Computed values

| Crystal | Method | Remark | Dissociation energy at 0 K [eV] |
|---|---|---|---|
| the gas-phase dissociation VMe4⁺ → VMe3 + CH3⁺ | ωB97M-V//ωB97X-D3(BJ) | not checked against measurements | 4.69 |
| gas-phase dissociation GaCl2(NEtMe)⁺ → GaCl2 + NEtMe⁺ (rearranged) | ωB97M-V//ωB97X-D3(BJ) | not checked against measurements | 0.05 |